GaF3(01-12) at its fivefold site, ligand transfer F* + Ga(NMe2)3 → NMe2* + GaF(NMe2)2, which hands NMe2 to a top Ga atom (originally bonded to 5 F), 2.01 nm² cell
functional: r2SCAN+rVV10
remark: the saddle may be that of another motion
transition-state Bader charge of the reacting F atom: -0.74 e
transition-state Bader charge of the reacting N atom: -1.19 e

ZnF$_{2}$(110) with a single ZnF$_{2}$ unit added, ligand transfer F* + BCl3 → Cl* + BFCl2, which hands Cl to the added Zn atom (originally bonded to 5 F), 1.65 nm² supercell
functional: r2SCAN+rVV10
transition-state Bader charge of the reacting F atom: -0.86 e
transition-state Bader charge of the reacting B atom: 2.23 e
transition-state Bader charge of the reacting Cl atom: -0.57 e

otherwise H-covered C(001)-2×1 (diamond), reaction F* + H* → HF(g) (recombinative desorption) at the two atoms of one dimer (C-F and C-H), 1.01 nm² supercell
functional: r2SCAN+rVV10
transition-state Bader charge of the reacting F atom: -0.73 e
transition-state Bader charge of the reacting H atom: 0.46 e

rutile SnO$_{2}$(110) fluorinated to a coverage of 9.3 F atoms/nm², ligand transfer F* + AlCl2(CH3) → Cl* + AlFCl(CH3), which hands Cl to a top Sn atom (originally bonded to 5 O and 1 F), 1.29 nm² supercell
functional: r2SCAN+rVV10
remark: sensitive to the slab's thickness
transition-state Bader charge of the reacting F atom: -0.79 e
transition-state Bader charge of the reacting Al atom: 2.47 e
transition-state Bader charge of the reacting Cl atom: -0.61 e